Computed values

Q: What does r²SCAN+rVV10 give for the (0001) surface of Ba5Sb3 (barium antimonide) (P63/mcm)?
A: The E_surf is 0.51 J/m².

Q: What does r2SCAN give for the (01-15) surface of Mn3Co2 intermetallic (R-3m)?
A: The E_surf is 2.34 J/m².

Q: What does r2SCAN give for the (010) surface of GeWO4 (Pnna)?
A: The E_surf is 0.21 J/m².

Q: What does r2SCAN give for the (100) surface of SrMnO2 (strontium manganese oxide) (Pna21)?
A: The E_surf is 0.80 J/m².

Q: What does r2SCAN give for the (110) surface of Fe4Mn3V3Si2C2 (F-43m)?
A: The E_surf is 2.38 J/m².

Q: What does r2SCAN give for the (001) surface of Mn2Co4B3 (manganese cobalt boride) (Pmma)?
A: The E_surf is 2.77 J/m².

Q: What does r2SCAN give for the (211) surface of Ti2NbSn intermetallic (P42/mmc)?
A: The E_surf is 1.74 J/m².

Task: estimate the r2SCAN result for the (100) surface of Fe5Ga3 (I4/mmm).
Answer: E_surf 1.77 J/m²

Task: estimate the r²SCAN+rVV10 result for the (100) surface of InPb3Se3Br (Pm-3m).
Answer: E_surf 0.30 J/m²

Q: What does r²SCAN+U give for the (10-10) surface of SnIn4Fe6MnO18 (P312) (remark: may be polar)?
A: The E_surf is 1.42 J/m².

Q: What does r2SCAN give for the (21-32) surface of Hf2VRu3 intermetallic (P-3m1)?
A: The E_surf is 2.55 J/m².

Task: estimate the r2SCAN result for the (130) surface of Rb2NiAs2 (rubidium nickel arsenide) (Cmcm) (no spin) (remark: may be polar).
Answer: E_surf 0.35 J/m²

Q: What does r2SCAN give for the (0001) surface of BC3N (R-3m)?
A: The E_surf is 0.06 J/m².

Q: What does r2SCAN give for the (031) surface of Pb2ScOsO6 (lead scandium osmium oxide) (Ima2)?
A: The E_surf is 0.66 J/m².

Task: estimate the r²SCAN+rVV10 result for the (211) surface of Ag2HgSnTe4 (silver mercury tin telluride) (I-42m).
Answer: E_surf 0.40 J/m²

Q: What does r2SCAN give for the (01-12) surface of rhombohedral AlBiO3 (R3c)?
A: The E_surf is 0.88 J/m².

Task: estimate the r2SCAN result for the (01-12) surface of OsMgBiBaO6 (R3).
Answer: E_surf 0.94 J/m²

Q: What does r2SCAN give for the (211) surface of Mg2TiNbO5N (P1)?
A: The E_surf is 1.18 J/m².

Q: What does r²SCAN+U+rVV10 give for the (31-1) surface of FeBrCl2 (C2/c) (remark: perhaps lowered by a distortion)?
A: The E_surf is 0.14 J/m².

Q: What does r2SCAN give for the (112) surface of ScMnAu4 intermetallic (P4/mmm)?
A: The E_surf is 1.28 J/m².

Q: What does r2SCAN give for the (130) surface of La4Mn3CuSi4B12 (C222)?
A: The E_surf is 1.53 J/m².

Task: estimate the r2SCAN result for the (10-12) surface of Mo2Re2H3 (molybdenum rhenium hydride) (P-3m1).
Answer: E_surf 2.71 J/m²

Task: estimate the r²SCAN+U result for the (10-11) surface of SrNiIrO6 (strontium nickel iridium oxide) (P312) (remark: may be polar).
Answer: E_surf 0.82 J/m²

Q: What does r2SCAN give for the (201) surface of Pt2Al3Si (platinum aluminum silicide) (Pmma)?
A: The E_surf is 1.28 J/m².